* a single Au adatom on Cu(110) under 1.5% of biaxial compression: r2SCAN+rVV10 d_min(adatom–Cu) at the lowest-energy adsorption site 2.56 Å, vertical adatom height in the most favourable adsorption site, referenced to the clean surface's outermost atom 1.37 Å, Bader charge at the most stable site -0.42 e, absolute Hirshfeld spin moment of the adatom at its most stable site 0.00 μB